Task: estimate the PBEsol on rescaled r2SCAN geometries result for a Br interstitial in palladium (Pd) (Fm3̄m) (in equilibrium with Br₂ at 1 bar, compound phases excluded) (remark: not checked against measurements; run without spin, though r2SCAN would give the crystal moments; the small cell strains the interstitial, raising its energy).
Answer: log₁₀ solubility of Br (Br/host atomic ratio) at 100 °C -62.2, log₁₀ solubility of Br (Br/host atomic ratio) at 400 °C -36.7 and log₁₀ solubility of Br (Br/host atomic ratio) at 800 °C -24.9